Task: estimate the r2SCAN+rVV10 result for Mo(110) grown on ErMg(110).
Answer: work of separation 3.33 J/m², shortest nearest-neighbour distance across the interface 2.75 angstrom and contact potential 0.992 eV

Task: estimate the r2SCAN+rVV10 result for P63/mmc Mo2GaC(0001) on P63/mmc K3As(0001).
Answer: shortest nearest-neighbour distance across the interface 2.46 angstrom and interfacial dipole shift 2.74 eV

Task: estimate the r2SCAN+rVV10 result for a film of Ir(111) on ThO2(111).
Answer: metal–substrate distance 2.23 angstrom

Q: What does r2SCAN+rVV10 give for Fm-3m Al(110) on Fm-3m Na2S(110), fit 3?
A: The shortest nearest-neighbour distance across the interface is 2.40 angstrom and the interfacial dipole shift is 1.84 eV.

Q: What does r2SCAN+rVV10 give for Al(100) grown on PaN(100)?
A: The work of separation is 2.11 J/m², the shortest nearest-neighbour distance across the interface is 1.99 angstrom and the contact potential is 1.57 eV.

Q: What does DFT-r2SCAN give for the interface between Sc3Si5 and InP(110)?
A: The specific interfacial energy is 0.207 J/m².

Task: estimate the r2SCAN+rVV10 with HSE06 band edges result for GdGaO3(100)/Gd2O3(110) (remark: 4f levels left out).
Answer: valence band offset of GdGaO3 with respect to Gd2O3 -0.745 eV and conduction band offset of GdGaO3 with respect to Gd2O3 -0.314 eV

Task: estimate the r2SCAN+rVV10 result for Re(0001) grown on MgAl2O4(111).
Answer: shortest nearest-neighbour distance across the interface 2.29 angstrom and interfacial dipole shift 4.05 eV

Q: What does r2SCAN+rVV10 give for K(110) grown on Ag(111), fit 2?
A: The work of separation is 0.969 J/m², the shortest nearest-neighbour distance across the interface is 3.10 angstrom and the contact potential is -2.11 eV.

Task: estimate the r2SCAN+rVV10 result for ZnAl2Se4(100) grown on GaAs(100).
Answer: shortest nearest-neighbour distance across the interface 2.42 angstrom

Q: What does r2SCAN+rVV10 with HSE06 band edges give for Ag(100) deposited on RuTe2(100) (remark: this method failed a lab check: a barrier's change between two metals on one substrate)?
A: The E_c − E_F at the interface is -0.336 eV and the E_F − E_v at the interface is 1.04 eV.

Task: estimate the HSE06 with r2SCAN's spin-orbit shift result for WTeS on MoTeSe.
Answer: calculated band gap E_g of MoTeSe 1.59 eV and calculated band gap E_g of WTeS 1.65 eV

Q: What does r2SCAN+rVV10 give for a film of Au(111) on MoC(10−10)?
A: The work of separation is 2.47 J/m², the work of adhesion W_ad (at most 2γ_metal) is 2.45 J/m², the contact angle is 0 deg and the metal–substrate distance is 1.95 angstrom.

Task: estimate the r2SCAN+rVV10 result for ErAs(100) grown on PaAs(100).
Answer: work of separation 2.21 J/m², shortest nearest-neighbour distance across the interface 2.85 angstrom and contact potential 0.791 eV

Q: What does r2SCAN+rVV10 with HSE06 band edges give for Ba2CaWO6(001)/hexagonal CuAlO2(10-10)?
A: The valence band offset of Ba2CaWO6 with respect to CuAlO2 is -1.38 eV and the conduction band offset of Ba2CaWO6 with respect to CuAlO2 is -0.637 eV.

Task: estimate the r2SCAN+rVV10 with HSE06 band edges result for CuScS2(11-20)/WSe2(0001).
Answer: valence band offset of CuScS2 with respect to WSe2 -0.0728 eV and conduction band offset of CuScS2 with respect to WSe2 0.360 eV